GGA-PBEsol run on At3 In2 (I4_1/amd, tetragonal) (remark: without LO-TO splitting) finished: highest phonon wavenumber at q = 0 (without LO–TO splitting) = 110 1/cm
PET-MAD-S 1.6 (machine-learned potential) run on Cd2 Mg3 S2 Te3 (R3m, rhombohedral), +2% biaxial strain in (0001), no Poisson relaxation (remark: without LO-TO splitting) finished: highest phonon wavenumber at q = 0 (without LO–TO splitting) = 305 1/cm
MACE-MPA-0 (machine-learned potential) run on Al1 La2 Ni2 (Immm, orthorhombic) (remark: without LO-TO splitting) finished: highest phonon wavenumber at q = 0 (without LO–TO splitting) = 256 1/cm
PET-MAD-S 1.6 (machine-learned potential) run on Cd1 Pb2 S3 (Immm, orthorhombic), (001)-plane biaxial strain: +4.5% (remark: without LO-TO splitting) finished: highest phonon wavenumber at q = 0 (without LO–TO splitting) = 225 1/cm